Crystal & Symmetry & Method & Remark & Result \\
\hline
Cd$_{3}$SeTe$_{2}$ & P$\bar{3}$m1, #164 & PET-OMat-S (machine-learned potential) & without LO-TO splitting & highest phonon wavenumber at q = 0 (without LO–TO splitting) 125 1/cm \\
Pu2Co & P-62m & r²SCAN & doubtful: it relaxed to a cell whose proportions differ from the given one's by over 8% & average volume per atom 22.0 A^3/atom \\